DFT results

Compound	Space group	Method	Bulk modulus [GPa]
SrZrZn$_4$Sb$_4$	P2/m	PET-OMat-S (machine-learned potential)	50